compound, method, remark, "surface reaction energy ΔE, each adsorbate in its own cell [eV]"
the reaction Ru(cyclo[CH2CHCHCHCHCH])* → Ru* + cyclo[CH2CHCHCHCHCH]* on Ru(0001), optB88-vdW//rev-vdW-DF2, this method puts whole depositions too far uphill, -0.45
surface reaction CH2CH(C)O_ads → CH2CHO_ads + C_ads over Mo(321), rev-vdW-DF2, not checked against measurements, -0.14